DFT-r2SCAN predicts that double perovskite caesium sodium bismuth chloride has a crystal density of 3.67 g/cm3, an energy relative to competing phases of -11 meV/atom and a cohesive energy E<sub>c</sub> of 3.13 eV atom⁻¹.

DFT-r2SCAN gives NaSb<sub>2</sub> (space group C2/m) an electronic contribution to the dielectric constant from r2SCAN of 15.53.

DFT-r2SCAN predicts that NiRhSe<sub>2</sub> (space group P-3m1) has a formation enthalpy of -0.31 eV atom⁻¹.

DFT-PBE predicts that vanadium(III) oxyfluoride (space group Pca2<sub>1</sub>) has a crystal density of 4.31 g/cm3, an energy relative to competing phases of 4 meV/atom and a cohesive energy E<sub>c</sub> of 5.76 eV atom⁻¹. As measured, VOF (rutile, P42/mnm) has a density of 4.46 g/cm³ (directly observed density).

r2SCAN+U+rVV10 gives Fe<sub>3</sub>(HPO<sub>4</sub>)<sub>2</sub>(OH)<sub>5</sub>·H<sub>2</sub>O (space group P1) a formation enthalpy of -1.60 eV atom⁻¹.

r2SCAN+rVV10 gives LaTiO<sub>3</sub>(OH) (space group Aem2) a V/N of 12.1 Å^3/atom.

DFT-PBE gives MgCo<sub>2</sub>Sn (space group Fm-3m) a total magnetic moment per atom of 0.00 μB per atom.

r2SCAN+rVV10 predicts that Cs<sub>4</sub>SnF<sub>6</sub> (space group Cm) has a V/N of 24.1 Å^3/atom.

DFT-PBE gives CoBe<sub>4</sub>C (space group Cmcm) a crystal density of 3.85 g/cm3, an energy relative to competing phases of 41 meV/atom, a cohesive energy E<sub>c</sub> of 4.84 eV atom⁻¹ and a total DOS at the Fermi energy of 0.13 per eV per atom.

DFT-HSE06 gives CsLuS<sub>2</sub> (space group P6<sub>3</sub>/mmc) a theoretical minimum direct band gap of 3.92 eV, a crystal density of 5.52 g/cm3 and an energy relative to competing phases of -59 meV/atom.

r2SCAN+rVV10 predicts that YAg<sub>2</sub>BiSe<sub>4</sub> (space group R-3m) has a V/N of 24.0 Å^3/atom.

DFT-PBE predicts that CaAl<sub>2</sub>Se<sub>4</sub> (space group I-4) has a crystal density of 3.55 g/cm3, an energy relative to competing phases of 37 meV/atom and a cohesive energy E<sub>c</sub> of 3.92 eV atom⁻¹.

r2SCAN+rVV10 predicts that HfTi<sub>2</sub>N<sub>3</sub>I<sub>3</sub> (space group Pmmn) has a V/N of 21.9 Å^3/atom.

DFT-r2SCAN predicts that MgPd<sub>2</sub>Cd (space group P4/mmm) has a total magnetic moment per atom of 0.00 μB per atom.

r2SCAN+rVV10 predicts that VFeSb (space group F-43m) has a V/N of 16.4 Å^3/atom.

r2SCAN+U predicts that Ba3Ti2Tc2O11 (space group C2/m) has a formation enthalpy of -2.87 eV atom⁻¹.

DFT-HSE06 gives IrTeI (space group P3m1) a theoretical minimum direct band gap of 1.58 eV.

r2SCAN+rVV10 with independent particles and HSE06's gap, where absorption reaches 1 per μm gives scandium sesquichloride (space group C2/m) (gap: HSE06, wavelength: 589, thickness: 500) (remark: by direct transitions alone, 0.05 eV above the indirect gap) an absorption onset (α = 1 μm⁻¹) of 1.12 eV.

an independent-particle absorption spectrum (r2SCAN, shifted to HSE06's gap) gives calcium pentafluoroaluminate (space group Pnma) (gap: HSE06, wavelength: 589, thickness: 500) a constringence of 124.0.

r2SCAN+rVV10 gives Cs5InTe4 (space group I-4) a total magnetic moment per atom of 0.00 μB per atom.

HSEsol gives CsGaSe2-mC16 (space group C2/c) a total magnetic moment per atom of 0.00 μB per atom.

DFT-PBE gives ErTiGe (space group P4/nmm) a formation enthalpy of -0.70 eV atom⁻¹.

PET-OMat, harmonic (on a structure that the potential relaxed and DFT didn't) gives Cs<sub>2</sub>CoO<sub>3</sub> (space group C2/m) a minimum optical mode frequency at Γ from a machine-learning force field (MLFF, imaginary modes negative) of 19 cm⁻¹, a ML-potential frequency of the top Gamma-point phonon excluding the LO shift of 656 cm⁻¹, a minimum phonon frequency over cell-doubling q-points with a machine-learned interatomic potential (negative values denote imaginary frequencies) of 12 cm⁻¹, a most negative phonon frequency (MLIP, 0 if no imaginary modes) of 0 cm⁻¹, a MLIP maximum phonon frequency of 684 cm⁻¹ and an average vibrational frequency calculated with a machine-learned force field of 214 cm⁻¹.

r2SCAN+rVV10 gives Ruddlesden-Popper Sr<sub>2</sub>ZrO<sub>4</sub> (space group I4/mmm) a crystal density of 5.11 g/cm3, an energy relative to competing phases of 39 meV/atom and a cohesive energy E<sub>c</sub> of 6.48 eV atom⁻¹.